Computed values

| crystal | symmetry | case | method | remark | result | measured |
|---|---|---|---|---|---|---|
| Ge$_3$Si | R3m, no. 160 | -2% biaxial strain in the (10-10) plane | PBE | - | min. optical phonon freq. at Γ (imag. as negative) 62.11 cm-1 | - |
| TaNb$_2$C$_3$ | P-3m1, no. 164 | - | PET-MAD-S 1.6 (machine-learned potential) | - | min. optical phonon freq. at Γ (imag. as negative) 87.84 cm-1 | - |
| Zn$_2$SeS | P-4m2, no. 115 | - | PBE | - | min. optical phonon freq. at Γ (imag. as negative) 66.94 cm-1 | - |
| K$_6$Cl$_5$Br | Cmmm, no. 65 | - | PET-OMAD-S (machine-learned potential) | - | min. optical phonon freq. at Γ (imag. as negative) 42.77 cm-1 | - |
| CdZn$_7$Te$_8$ | R3m, no. 160 | - | PET-OMAD-S (machine-learned potential) | - | min. optical phonon freq. at Γ (imag. as negative) 19.55 cm-1 | - |
| zinc blende InAs | F-43m, no. 216 | +2% uniaxial strain along [111] | GFN1-xTB (tight binding) | - | min. optical phonon freq. at Γ (imag. as negative) 223.9 cm-1 | - |
| Mg$_2$ZnO$_3$ | P-3m1, no. 164 | - | revPBE+U+D4 | - | min. optical phonon freq. at Γ (imag. as negative) 107.3 cm-1; one-third of the trace of the high-frequency dielectric tensor 3.433; isotropically averaged refractive index n(λ → ∞) 1.853; linear birefringence (e-ray index minus o-ray index) 0.022 | - |
| TiTaPt$_2$Si$_4$ | P2/m, no. 10 | - | PET-OMat-S (machine-learned potential) | - | min. optical phonon freq. at Γ (imag. as negative) 70.29 cm-1 | - |
| alpha-quartz SiO$_2$ | - | +2% biaxial strain in the (0001) plane, other dimensions held | PBEsol | - | min. optical phonon freq. at Γ (imag. as negative) 107.3 cm-1; one-third of the trace of the high-frequency dielectric tensor 2.427 | unstrained SiO2 (α-quartz, P3121): electronic permittivity 2.4 |
| Ga2InAlSb4 | P3m1 | - | MACE-MPA-0 (machine-learned potential) | - | min. optical phonon freq. at Γ (imag. as negative) 35.34 cm-1 | - |
| B$_5$AlSb$_6$ | P3m1, no. 156 | - | PET-OMAD-S (machine-learned potential) | - | min. optical phonon freq. at Γ (imag. as negative) 41.67 cm-1 | - |
| NiZnGe2 | P-3m1 | on the lattice of NiZnSn2 | PET-OMat-S (machine-learned potential) | - | min. optical phonon freq. at Γ (imag. as negative) 31.25 cm-1 | - |
| HfZrNbN$_3$ | P3m1, no. 156 | - | PET-MAD-S 1.6 (machine-learned potential) | - | min. optical phonon freq. at Γ (imag. as negative) 73.70 cm-1 | - |
| K$_5$AgSe$_3$ | P-62m, no. 189 | +0.75% biaxial strain in the (0001) plane | PBEsol | - | min. optical phonon freq. at Γ (imag. as negative) 31.78 cm-1 | - |
| ZrS$_2$ | - | sheet, on the lattice of TaS2 | PBEsol | - | min. optical phonon freq. at Γ (imag. as negative) 143.5 cm-1 | - |
| Ge$_5$C$_3$ | P-43m, no. 215 | on the lattice of Si5C3 | PET-MAD-S 1.6 (machine-learned potential) | - | min. optical phonon freq. at Γ (imag. as negative) 161.0 cm-1 | - |
| Tl$_2$Pb$_2$FeO$_6$ | I4/mmm, no. 139 | - | PET-OMat-S (machine-learned potential) | doubtful: it relaxed to a cell whose proportions differ from the given one's by over 8% | min. optical phonon freq. at Γ (imag. as negative) -207.2 cm-1 | - |
| Li$_4$SnO$_4$ | P-1, no. 2 | - | MACE-MPA-0 (machine-learned potential) | - | min. optical phonon freq. at Γ (imag. as negative) 103.4 cm-1 | - |
| GeSn$_2$N$_4$ | P2$_1$/m, no. 11 | - | SevenNet-l3i5 (machine-learned potential) | - | min. optical phonon freq. at Γ (imag. as negative) 63.11 cm-1 | - |
| Ga$_4$P$_2$AsSb | Cm, no. 8 | - | PET-OMat-S (machine-learned potential) | - | min. optical phonon freq. at Γ (imag. as negative) 50.67 cm-1 | - |
| ZrPN3 | Amm2, #38 | - | PBEsol | - | min. optical phonon freq. at Γ (imag. as negative) 66.15 cm-1 | - |
| WMoS$_4$ | - | sheet, +3.2% uniaxial strain along a shortest lattice vector, other dimensions held | GFN1-xTB (tight binding) | - | min. optical phonon freq. at Γ (imag. as negative) 110.6 cm-1 | - |
| Ba$_2$ScTaO$_6$ | P4/mmm, no. 123 | - | PBE | - | min. optical phonon freq. at Γ (imag. as negative) -115.4 cm-1 | - |
| GaS | P-6m2, no. 187 | +1.5% biaxial strain in the (0001) plane | PBE+D3(BJ) | - | min. optical phonon freq. at Γ (imag. as negative) 25.86 cm-1 | - |